tetragonal Al$_2$TeSe$_2$ (I4$_1$md) by an optimally tuned hybrid with spin-orbit coupling => computed band gap 4.0 eV
orthorhombic Al$_6$Mo (Cmcm) by DFT-r2SCAN => net spin moment 0.0 μB per atom
orthorhombic TiGdO$_3$ (Pnma) by r2SCAN+rVV10 => bulk modulus B 199 GPa
Heusler AlNi$_2$Sc(110) slab, ISPIN = 1 by DFT-PBEsol => work function φ 4.0 eV